PBEsol on HSE06 geometries run on diamond (carbon), Ge-vacancy complex (Ge_C–V_C), charge +1, spin 1/2, about C2h symmetry, nucleus: C with 4 C at 1.53 to 1.54 Å, 4.46 Å from the atom with the most spin, mean of 4 alike finished: isotropic ¹³C hyperfine coupling a = 2.51 MHz, axial ¹³C hyperfine coupling b (A∥ = a + 2b) = 0.76 MHz, net spin on the atom (in its Voronoi cell) = 0.005 electrons
HSE run on 4H-SiC (P63mc), Mg on Si's site next to Mg on Si's site, 4H polytype, charge +1, spin 5/2, on the hexagonal site of Si and the quasi-cubic site of Si, about Cs symmetry, nucleus: C with 3 Si at 1.85 Å and 1 Mg at 2.11 Å, 3.24 Å from the atom with the most spin finished: isotropic ¹³C hyperfine coupling a = 7.96 MHz, axial ¹³C hyperfine coupling b (A∥ = a + 2b) = 7.25 MHz, net spin on the atom (in its Voronoi cell) = 0.392 electrons, net s spin on the atom (in its PAW sphere) = 0.013 electrons, net p spin on the atom (in its PAW sphere) = 0.217 electrons